{"compound": "otherwise H-covered Si(001)-2×1 with rebonded SB steps", "system": "reaction SiH3CH3(g) → SiH3* + CH3* (dissociative adsorption) at the two atoms of the upper terrace's last dimer (bare Si and bare Si), 4.73 nm² cell", "method": "transition-state theory on rev-vdW-DF2//r2SCAN+rVV10", "remark": "r2SCAN+rVV10 missed its lab check on barriers; a bare dimer is flat rather than buckled in some state", "log10 of the number of barrier crossings per second per free site from the gas at 1 Torr, 400 °C": -5.0, "log10 of the number of barrier crossings per second per free site from the gas at 1 Torr, 600 °C": -3.4, "log10 of the number of barrier crossings per second per free site from the gas at 1 Torr, 800 °C": -2.4, "log10 of the number of barrier crossings per second per free site from the gas at 1 Torr, 1000 °C": -1.7, "log10 of the rate coefficient in s⁻¹ for crossing the barrier out of the adsorbed state at 400 °C": 3.6, "log10 of the rate coefficient in s⁻¹ for crossing the barrier out of the adsorbed state at 600 °C": 5.5}
{"compound": "substitutional zinc (Zn_Hf) near the interface in an amorphous HfO2-on-In3GaZn2O8 stack, both layers amorphous", "system": "d = 5.4 Å from interface 1 (a-HfO2 side), 6-coordinated by O, E_F = E_V of a-In3GaZn2O8, reservoirs hcp Zn and hcp Hf", "method": "HSE", "remark": "one site in one model; a hybrid's energy for a metal is a doubtful reference; not checked against measurements", "defect formation energy E_f for q = 0 [eV]": 8.92, "defect formation energy E_f for q = -1 [eV]": 10.58, "defect formation energy E_f for q = -2 [eV]": 11.43}
{"compound": "N2O adsorbed on the clean GaAs(110) surface", "system": "0.74 intact molecules per nm²", "method": "rev-vdW-DF2//r2SCAN+rVV10", "remark": "the same calculation in r2SCAN+rVV10 missed its lab check; at best metastable, as a reacted form is lower in r2SCAN+rVV10", "electronic adsorption energy ΔE_ads, exothermic negative [eV]": -0.22}
{"compound": "Mo3Al", "space_group": "Pm-3n", "system": "chromium replacing molybdenum", "method": "r²SCAN", "remark": "not checked against measurements", "defect formation energy of dissolved Cr, chemical potentials fixed by bulk Cr and bulk Mo [eV]": 0.75}
{"compound": "gallium(III) nitride", "space_group": "P6_3mc", "system": "Ca substituting for Ga at a c-type threading screw dislocation (TSD), screw dislocation, b = [0001], line parallel to b, lowest-energy core configuration found, 1 defect per 10.4 Å of dislocation length", "method": "r²SCAN", "d_min(Ca–X) in bulk, X = any neighboring atom, charge state -1 [angstrom]": 2.22, "Löwdin atomic charge on Ca in the bulk (q = -1) [e]": 1.83}
{"compound": "Si–Ge bond oxidation reaction between SiH(GeH3)(OH)-GeH3 (cluster representation of SiGe) and the aqueous H2O2/HCl system", "system": "3 extra explicit H2O, preassociated etchant at 1 mol/L, multistep oxidation", "method": "LC-ωPBE-D3(BJ)/SMD//B3LYP-D4", "remark": "this method missed its lab check", "G(reactant complex) − G(separated reactants) at 25 °C [kJ/mol]": 16.0, "ΔG_TS1 referenced to the separate reactants (Si–O bond making and H transfer, T = 25 °C) [kJ/mol]": 41.2, "ΔG(INT) vs. separated reactants (adduct, 25 °C) [kJ/mol]": 39.8, "free energy of the second transition state (formation of the Ge-O bond, cleavage of the Si-Ge and O-O bonds and hydrogen transfer) with respect to the isolated reactants at 25 °C [kJ/mol]": 111.6, "ΔG_PC relative to isolated reactants (T = 25 °C) [kJ/mol]": -445.3}
{"compound": "monoclinic hafnium dioxide", "space_group": "P2_1/c", "system": "tantalum replacing hafnium complexed with interstitial hydrogen, net magnetization 1 μB (q = -1), 2 μB (q = -2), metastable geometry for q = -1", "method": "HISS", "remark": "the pair isn't bound at some charges; this method missed its lab check", "(2−/−) defect level above the top of the valence band [eV]": 5.97, "(2−/−) defect level below the bottom of the conduction band [eV]": 0.60}
{"compound": "tungsten silicide", "space_group": "I4/mmm", "system": "carbon interstitial migration, fastest diffusion direction, in the (001) plane, p(CH4) = p(H2) = 1 bar, assuming a dilute solution and no compound formation", "method": "r2SCAN + harmonic transition-state theory", "remark": "not checked against measurements", "base-10 logarithm of the permeability in atoms per meter per second at 100 °C": -60.3, "base-10 logarithm of the permeability in atoms per meter per second at 400 °C": -21.1, "base-10 logarithm of the permeability in atoms per meter per second at 800 °C": -2.6}
{"compound": "unsupported (001) nanosheet comprising 6 cationic layers of m-Hf0.5Zr0.5O2 (P21/c)", "system": "2×1 cell with Hf and Zr in alternating planes, unpassivated surfaces, 2 Dy replacing Hf and 1 O vacancy per 53-Å² cell, dopants centrally placed", "method": "r2SCAN+rVV10", "remark": "not checked against measurements; its sign can depend on which middle layer the dopants took", "doping-induced shift in the vacuum-level offset (high-E_vac side minus low-E_vac side, as assigned before doping) [eV]": -0.63}
{"compound": "transition state for the gas-phase protolysis reaction MoCl3F2 + HF → MoCl2F3 + HCl", "system": "reaction path with 2S+1 = 2", "method": "ωB97X-D3(BJ)", "magnitude of the imaginary wavenumber [1/cm]": 618, "Hirshfeld group charge Q of the atoms originating from the first reactant [e]": 0.10, "net unpaired spin population on the atoms from the first reactant": 0.97}
{"compound": "glassy Nb2O5", "system": "reaction Nb-O + H2 → Nb-H + H-O of one molecule with one Nb-O bond, at one 1.88 Å bond selected for low transition-state and product energies, attacked Nb coordinated by 5 O, leaving O by 2 Nb, Nb–O–Nb angle 99°", "method": "r2SCAN on r2SCAN+rVV10 geometries", "remark": "barely checked against measurements; a learned potential made the glass; probably about 0.2 eV too low, to judge by coupled cluster on molecules; the search is unsure in glasses with a metal; reducing the cations instead may be far more favourable; the attacked bond doesn't fully break", "transition-state energy relative to the gas-phase molecule and pristine glass [eV]": 1.10, "energy barrier relative to the most stable pre-reaction complex at the bond [eV]": 0.50}
{"compound": "ZB indium(III) phosphide", "system": "cadmium replacing indium complexed with nitrogen replacing phosphorus, charge -1, atom: N with 3 In at 2.20 to 2.21 Å and 1 Cd at 2.30 Å, part of the defect", "method": "r²SCAN", "ground-state Bader charge of N [e]": -1.27}
{"compound": "α-aluminium oxide", "system": "nitrogen replacing oxygen complexed with interstitial copper, charge +3, spin 3/2, about C1 symmetry, nucleus: O with 4 Al at 1.85 to 1.98 Å, 2.58 Å from the atom with the most spin", "method": "r2SCAN on HSE06 geometries", "¹⁷O quadrupole coupling constant [MHz]": 2.56, "atomic spin population (Voronoi partitioning) [electrons]": 0.061}
{"compound": "amorphous In-Zn-O with In:Zn = 1:3", "system": "O atom (bonded to 1 In and 3 Zn; 3.56 Å from the defect) at an O vacancy (charge +2; the missing O was bonded to 4 Zn; nearest metals Zn at 2.2 Å, Zn at 2.4 Å, Zn at 2.5 Å, Zn at 2.8 Å and Zn at 3.5 Å)", "method": "LAK on r2SCAN geometries", "remark": "such values missed their lab check; a learned potential made the glass", "C_Q(¹⁷O) [MHz]": -1.34}
{"compound": "amorphous In-Ga-Zn oxide (In:Ga:Zn = 2:1:1)", "system": "H atom (neighbours Ga at 1.70 Å (which has 4 O), In at 2.04 Å (2 O); nearest O at 2.54 and 2.68 Å) at an O vacancy holding one H (charge 0; as H on metal; the missing O was bonded to 1 In, 1 Ga and 1 Zn; nearest metals Ga at 1.7 Å, Zn at 1.9 Å, In at 2.5 Å, In at 3.7 Å and In at 3.9 Å)", "method": "HSE06 on r2SCAN geometries", "remark": "a learned potential made the glass; it may ionize in a larger cell; this form is never the stable one in HSE06", "s contribution to the local spin moment in the PAW sphere [electrons]": 0.019}
{"compound": "IGZO", "space_group": "R3m", "system": "boron replacing indium, q=+3, 1 unpaired electron, B off its site, ordered cell, phonon–free-carrier scattering off, defect density 1×10²⁰ cm⁻³", "method": "r2SCAN + T-matrix and Boltzmann transport", "remark": "this method missed its lab check on dopants that give free carriers; the defect's scattering is probably a little low; leaves out scattering by the defect's spin or reorientation; the real, disordered material conducts heat much less well", "average phonon-defect scattering rate at 0.5 THz due to force-constant changes only [ns⁻¹]": 0.27, "average phonon-defect scattering rate at 1 THz due to force-constant changes only [ns⁻¹]": 4.5, "average phonon-defect scattering rate at 1.5 THz due to force-constant changes only [ns⁻¹]": 23, "average phonon-defect scattering rate at 2 THz due to force-constant changes only [ns⁻¹]": 94, "average phonon-defect scattering rate at 3 THz due to force-constant changes only [ns⁻¹]": 120, "average phonon-defect scattering rate at 4 THz due to force-constant changes only [ns⁻¹]": 150}